Simulation summary

Q: What does a mean-field microkinetic model on r2SCAN+rVV10//rev-vdW-DF2 (worse than guessing on published processes) give for thermal ALD of Ru on Ru(0001) from Ru(CH2CHCH2)2(cod), then NH3, then H2 (doses: 10 Pa for 2 s then 100 Pa for 10 s then 100 Pa for 10 s, with 5 s purges, cod: 1,5-cyclooctadiene) (remark: this model missed its lab check; the model has no sink for the precursor's carbon, so any that stays limits growth; no growth of Ru; that may be false, as this functional puts deposition too far uphill)?
A: The net growth per cycle of ruthenium at a deposition temperature of 200 °C is 0.00 atoms/nm².